[r2SCAN ΔSCF on r2SCAN+rVV10 geometries] pristine anatase TiO₂(101), surface Ti atom (bonded to 5 O and H; 0.9 Å below the adsorbate-free surface's top heavy atom) beside intact adsorbed trisilylamine, 0.86 nm⁻² coverage (remark: its lab check passed, but had no case like this; its calibration, in a metal, may not carry over; at best metastable, as a reacted form is lower; less sure, as electrons probably drifted into a level that the hole pulls down; less sure for a transition metal in a compound): Ti 2p3/2 BE (vs. E_vac of the adsorbate-free surface, one-point calibration to experiment) = 463.24 eV
[RPBE ΔSCF on r2SCAN+rVV10 geometries] TiN(111) with a full NH adlayer extending the nitrogen sublattice, Ti atom (in C7H13N2Ti; bonded to 2 N and 5 C, and to N of the surface) of the adsorbed product of the step N-Ti(C5H5)(NMe2)2* + NH3 → N-Ti(C5H5)(NH2)(NMe2)* + HNMe2 (earlier: TiCp(NMe2)3 binds at N-H and loses NMe2 as HNMe2), 1.08 nm⁻² coverage (remark: its lab check passed, but had no case like this; an idealized termination; its calibration, in a metal, may not carry over; the product may have lower forms; less sure for a transition metal in a compound): BE(Ti 2p3/2) relative to the Fermi edge with single-line experimental calibration = 455.66 eV